Simulation summary

ZnCdGa₂O₅ in R3m, 1 + 1 superlattice | PBEsol | effective mass of electrons 0.14 mₑ